Computed values

r2SCAN+rVV10 predicts that Cm$_3$AsSe$_2$ (space group Immm) has a volume of 25 Å³ per atom.

r2SCAN+rVV10 gives C6H6BClO2 (space group P21/c) a quadrupole coupling size (Cl) of 68.3 MHz and a highest NQR line (Cl) of 34.3 MHz.

DFT-r2SCAN predicts that Mg$_3$NF$_3$ (space group Pm$\bar{3}$m) has a shear modulus of 92.4 GPa, a Young's modulus of 220 GPa, a Poisson ratio of 0.19, a density of 3.21 g/cm³, a hydrostatic bulk modulus of 120 GPa and a universal anisotropy index of 0.01. In experiments on Mg3NF3 (Pm-3m), the density is 3.18 g/cm³ (cubic, X-ray density, powder X-ray diffraction).

DFT-r2SCAN gives YMgCu (space group Cmcm) a computed band gap of 0.0 eV.

r2SCAN+rVV10 predicts that Tl$_4$SnS$_3$ (space group P4/ncc) has an electron mass (in the ab plane) of 0.27 m_e and an electron mass (along c) of 0.17 m_e.

DFT-r2SCAN gives VFeGe (space group Ima2) a formation energy of -0.2 eV per atom.

DFT-r2SCAN predicts that TlCoPaS$_3$ (space group Cmcm) has a mean Bader charge (Tl) of 0.67 e, a mean Bader charge (Co) of 0.48 e, a mean Bader charge (Pa) of 2.12 e and a mean Bader charge (S) of -1.09 e.

DFT-r2SCAN predicts that ZrMn$_2$BC (space group Cmcm) has a log moment slope with log volume of 2.71 and a hydrostatic bulk modulus of 189 GPa.

r2SCAN+U gives BiMg$_2$CrO$_6$ (space group Cmcm) a nearest neighbours (Cr–O) of 1.67 Å, a nearest neighbours (Mg–O) of 1.97 Å and a nearest neighbours (Bi–O) of 2.22 Å.

DFT-r2SCAN predicts that CrNi$_2$Pt (space group I$\bar{4}$m2) has a reflectance (450 nm) of 64 %, a reflectance (550 nm) of 62 %, a reflectance (633 nm) of 62 % and a reflectance (650 nm) of 62 %.

DFT-r2SCAN gives FeIr$_5$Al$_4$ (space group P4/mmm) an interband ε2 (3 eV) of 16 and an interband ε2 (5 eV) of 8.4.

r2SCAN shifted to the HSE06 gap gives Cs$_2$Ga$_3$ (space group I4/mmm) a refractive index at 589 nm (across c) of 4.53 and a refractive index at 589 nm (along c) of 4.87.

DFT-r2SCAN predicts that Ti$_4$NiGe$_3$ (space group I4/mcm) has a nearest neighbours (Ni–Ge) of 2.44 Å, a nearest neighbours (Ge–Ge) of 2.48 Å and a nearest neighbours (Ti–Ge) of 2.63 Å.

r2SCAN+rVV10 predicts that C$_{18}$H$_{16}$Cl$_2$ (space group P$\bar{1}$) has an electron density of states mass of 4.8 m_e, an effective density of conduction states at 300 K of 2.6e+20 per cm³, a distance to the next conduction band of 0.84 eV, a hole mass of 9.8 m_e, a hole density of states mass of 9.0 m_e and an effective density of valence states at 300 K of 6.8e+20 per cm³.

DFT-r2SCAN predicts that Ni$_4$Rh$_3$Ir (space group C2/m) has an elastic constant (C44) of 127 GPa, an elastic constant (C55) of 99.4 GPa, an elastic constant (C66) of 142 GPa, an elastic constant (C15) of -42.1 GPa, an elastic constant (C25) of -2.9 GPa and an elastic constant (C35) of 28.6 GPa.

DFT-r2SCAN gives the Mössbauer hyperfine parameters of 119Sn in Sr$_2$Ni$_3$Sn$_2$ (space group Pmma) a mean isomer shift against CaSnO3 or SnO2 of 1.70 mm/s.

DFT-r2SCAN gives Hf$_2$Ti$_4$Al$_3$N$_3$ (space group C2/c) a states at the Fermi level per eV per atom of its element (Hf 5d) of 0.49, a states at the Fermi level per eV per atom of its element (Ti 3d) of 0.80, a states at the Fermi level per eV per atom of its element (Al 3p) of 0.13 and a states at the Fermi level per eV per atom of its element (N 2p) of 0.055.

DFT-r2SCAN predicts that CrPt$_6$Au (space group P4/mmm) (remark: metallic, and in good metals electrons carry most of the heat) has a bulk over shear modulus of 3.60, a longitudinal sound speed of 4.10 km/s, a transverse sound speed of 1.85 km/s, a mean sound speed of 2.08 km/s, a Debye temperature of 250 K and a minimum lattice thermal conductivity of 0.70 W/(m K).

DFT-r2SCAN gives YAg$_3$Ti$_4$O$_{12}$ (space group Im$\bar{3}$) an electrons per atom (filled shells, O 2p) of 4.9 and a band centre from the Fermi level (filled shells, O 2p) of -3.85 eV.

r2SCAN+U predicts that KV$_4$O$_{10}$ (space group Cmcm) has a mean Bader charge (K) of 0.91 e, a mean Bader charge (V) of 2.28 e and a mean Bader charge (O) of -1.00 e.

r2SCAN+rVV10 gives CsCrP2SeS6 (space group C2) a magnetic moment of 0.0 μB per atom.

r2SCAN+U predicts that Ag2Ni3F8 (space group C2/m) has a field gradient Vzz (Ag) of -4.08 ×10²¹ V/m² and a field gradient's asymmetry (Ag) of 0.36.

DFT-r2SCAN predicts that Hf$_3$Ag$_2$ (space group I4/mmm) has a volume of 20 Å³ per atom.

r2SCAN+U shifted to the HSE06 gap gives Fe$_3$Am(BO$_3$)$_4$ (space group C2) an onset of direct absorption at 1 per μm of 3.27 eV, a computed onset above band gap of 0.05 eV, an onset of direct absorption at 10 per μm of 4.07 eV, a direct absorption at 589 nm of 0.00 per μm and an efficiency of an ideal solar cell 0.5 μm thick by direct absorption of 0.8 %.